W on Ga's site with added H near the interface of amorphous Al2O3 on amorphous InGa3Zn2O8, 6.4 Å into the amorphous InGa3Zn2O8 from interface 1 / HISS (remark: one site in one model; includes a wider rearrangement of the stack; an unsure charge correction; not checked against measurements) / thermodynamic transition level ε(+4/+3) relative to the valence band maximum of amorphous InGa3Zn2O8 2.71 eV
Zn on Hf's site near the interface of amorphous HfO2 on amorphous InGa3Zn2O8, 0.9 Å into the amorphous HfO2 from interface 2, at a site bonded to 6 O / HISS (remark: one site in one model; a metastable level in HSE06; the same calculation in HSE06 missed its lab check) / thermodynamic transition level ε(-1/-2) relative to the valence band maximum of amorphous InGa3Zn2O8 1.80 eV